{"formula": "Hf₀.₅Zr₀.₅O₂ (Pca2₁)", "case": "in-plane lattice fixed to the polar phase's (111) plane at +1% biaxial strain, most stable orientation of this phase, one Hf₁₆Zr₁₆O₆₄ special quasirandom structure", "xc": "r2SCAN+rVV10", "average Bader charge per Hf atom [e]": 2.73, "average Bader charge per Zr atom [e]": 2.69, "average Bader charge per O atom [e]": -1.36}